Simulation summary

Calculations on Al2SbAs (P-4m2) with DD-r2SCANH with spin-orbit coupling yield an excess of the least direct gap over the band gap by DD-r2SCANH of 0.00 eV.

With HSE06, we obtain for Cd4SSeTe2 (I-42m) a calculated least direct gap of 1.38 eV and a calculated band gap with spin-orbit coupling of 1.14 eV.

Calculations on CuGe3Nb4 (I4/mcm) with r2SCAN yield a density of 8.53 g/cm³, an energy above competing phases of 33 meV/atom, a cohesive energy of 5.59 eV/atom and a states at Fermi level of 0.42 per eV per atom.

With r2SCAN+rVV10, we obtain for AlAs2Cs2Li (Cmce) a shear modulus of 19 GPa and a Young's modulus of 45 GPa.

Calculations on NTh2 (R-3m) with r2SCAN yield a density of 11.21 g/cm³, an energy above competing phases of 233 meV/atom, a cohesive energy of 6.48 eV/atom and a states at Fermi level of 0.84 per eV per atom.

Calculations on SbSn2Te (R-3m) with r2SCAN+rVV10 yield a formation energy of -0.12 eV/atom.

Calculations on Bi3O3(AsO4) (R3m) with r2SCAN yield an electronic permittivity by r2SCAN of 4.96.

Calculations on Br6SnTc2 (P3) with r2SCAN yield a volume of 28.9 Å³/atom.

Calculations on BrCl3GeMgSeZn (P3m1) with r2SCAN yield a bulk modulus of 16 GPa.

Calculations on an AsCd7GdSe8Te7Zn8(201) slab (Cm) with r2SCAN+rVV10 yield a surface energy of 0.53 J/m2.

Measurements on BaZrS3 (Pnma) find a band gap of 1.73 eV (perovskite, direct, UV-Vis and photoluminescence). With HSE06, we obtain for perovskite barium zirconium sulfide (Pnma) a calculated least direct gap of 1.57 eV and a calculated band gap with spin-orbit coupling of 1.56 eV.

With r2SCAN, we obtain for GdLuAl2O6 (Pmn21) a shear modulus of 124 GPa and a Young's modulus of 311 GPa.

Calculations on BrHg2I7Mo3 (P-1) with HSE06 yield a calculated band gap of 2.23 eV.

With r2SCAN, we obtain for AlO4V2 (P2/m) a calculated band gap of 0.00 eV.

With r2SCAN, we obtain for C7Ti3W4 (P6_3/mmc) a magnetic moment of 0.00 μB/atom.

Calculations on As2YZr (R-3m) with r2SCAN yield a resistivity at 300 K of a square wire 8 nm wide in r2SCAN of 46.1 μΩ cm.

With r2SCAN+rVV10, we obtain for Al2Te2S (P-3m1) a volume of 29.9 Å³/atom.

With r2SCAN, we obtain for LaLiNi (P-62m) a calculated band gap of 0.00 eV.

With r2SCAN, we obtain for Au2C2TaV2 (P6_3/mmc) a largest atomic moment of 0.58 μB, a magnetisation of 0.00 T, a size of the spin polarisation at Fermi level of 0.00 % and a lead of parallel spins over the best other order of -6.7 meV per magnetic atom.

With r2SCAN, we obtain for Au3C2TaTi2 (R-3m) a bulk modulus of 182 GPa.

With r2SCAN, we obtain for a C3Sc2Tl4Zr2(0001) slab (P-3m1) (remark: on (0001), next to Tl) a barrier to splitting gaseous H2 in r2SCAN of 2.11 eV, an energy of H2's fragments side by side in r2SCAN of 1.47 eV and a transition-state energy for splitting H2 in r2SCAN of 2.11 eV.

With HSE06, we obtain for C27Ca26RuSe9 (P3m1) a formation energy of -0.60 eV/atom.

With r2SCAN, we obtain for dicobalt boride (Co2B) (I4/mcm) a formation energy of -0.18 eV/atom.

Calculations on Zr8Pb5C6 (P2/m) with r2SCAN yield a density of 8.37 g/cm³, an energy above competing phases of 42 meV/atom, a cohesive energy of 6.27 eV/atom and a states at Fermi level of 0.19 per eV per atom.

Calculations on Fe2BeAl3 (Fd-3m) with r2SCAN yield a volume of 12.5 Å³/atom.

Experiment gives MgO (Fm-3m) a formation enthalpy of -601.7 kJ/mol (298 K, coarse-crystalline). With r2SCAN, we obtain for MgO (P63/mmc) a formation energy of -2.92 eV/atom.

Calculations on B3O6Sn (P2_1/c) with r2SCAN yield a bulk modulus of 21 GPa.

With r2SCAN, we obtain for a neutral missing O atom (V(O)) in GeInO3 (P-31m) (O-rich) a formation energy of 4.13 eV.

Calculations on a Ga2GeNi2(01-12) slab (P-3m1) (spin polarization neglected) with r2SCAN yield a work function of 4.77 eV.

With r2SCAN+rVV10, we obtain for Ba4Bi2S7 (R-3m) a calculated band gap of 1.01 eV.

Calculations on Ru4Sc4Sr (P4/nmm) with r2SCAN yield a magnetic moment of 0.00 μB/atom.

Calculations on Ti4VN5 (C2/m) with r2SCAN yield a shear modulus of 196 GPa and a Young's modulus of 478 GPa.